Simulation summary

FeCo, (110) thin film, thickness ≈ 8 Å, Ga substituted for the outermost Fe by DFT (PBE) → electronic density of states near the Fermi level (within about 0.2 eV) 0.573 states/eV per atom, near-E_F spin polarization -13.20 %, largest local magnetic moment (spin contribution) 2.673 μB
(010)-oriented WHfO4 surface (No. 65), 3.5 Å thick layer by DFT-LDA → electronic density of states near the Fermi level (within about 0.2 eV) 0.541 states/eV per atom
(110)-oriented NiPtFe2 surface (No. 47), 8.5 Å thick layer by DFT-LDA → electronic density of states near the Fermi level (within about 0.2 eV) 0.996 states/eV per atom, near-E_F spin polarization -51.65 %, largest local magnetic moment (spin contribution) 2.765 μB
(110)-oriented zinc blende tantalum monocarbide surface, 5.1 Å thick layer by r2SCAN meta-GGA → electronic density of states near the Fermi level (within about 0.2 eV) 0.250 states/eV per atom
AuCu5 (P2/m), (001) surface, 6.4 Å film by DFT (PBEsol) → electronic density of states near the Fermi level (within about 0.2 eV) 0.333 states/eV per atom
(11-20)-oriented Si2CGe surface (No. 156), 3.4 Å thick layer by DFT (PBE) → electronic density of states near the Fermi level (within about 0.2 eV) 0.114 states/eV per atom
(0001)-oriented Fe6LiGe4 surface (No. 166), 19.1 Å thick layer by r2SCAN+rVV10 → electronic density of states near the Fermi level (within about 0.2 eV) 0.458 states/eV per atom, near-E_F spin polarization -11.60 %, largest local magnetic moment (spin contribution) 2.531 μB
(110)-oriented Al5Ni2PtRu2 surface (No. 123), 4.3 Å thick layer by r2SCAN meta-GGA (remark: doubtful) → electronic density of states near the Fermi level (within about 0.2 eV) 0.613 states/eV per atom
Sn2Zn2Se3Te3 (No. 8) by PBE+D3(BJ) → electronic density of states near the Fermi level (within about 0.2 eV) 0.359 states/eV per atom
(110)-oriented TiGeSi surface (No. 22), 4.2 Å thick layer by DFT (PBE) (remark: doubtful) → electronic density of states near the Fermi level (within about 0.2 eV) 0.425 states/eV per atom
Sr2TiNbO6 (I4/m), (100) surface, 11.3 Å film by DFT (PBE) → electronic density of states near the Fermi level (within about 0.2 eV) 0.269 states/eV per atom
NiFeTe2 (No. 164) by DFT (PBEsol) → electronic density of states near the Fermi level (within about 0.2 eV) 0.943 states/eV per atom, average v_F 3.016 10⁵ m/s